DFT results

Crystal	Symmetry	System	Method	Result
Ba2IrGaN (barium iridium gallium nitride)	P4/mmm, tetragonal	Ru-for-Ir substitution (RuIr), 1 out of 6	BLYP	density of states within about 0.4 eV of the Fermi level 0.603 states/eV per atom
B2 iron monosilicide	-	-	MS-PBEl	density of states within about 0.4 eV of the Fermi level 0.284 states/eV per atom
intermetallic TaMoRh3Co3	P-6m2, hexagonal	-	DFT-r2SCAN	density of states within about 0.4 eV of the Fermi level 0.686 states/eV per atom; spin polarisation near the Fermi level -26.40 %; largest spin moment on one atom 1.360 μB
B2CLu	Pbam, orthorhombic	-	DFT-r2SCAN	density of states within about 0.4 eV of the Fermi level 0.168 states/eV per atom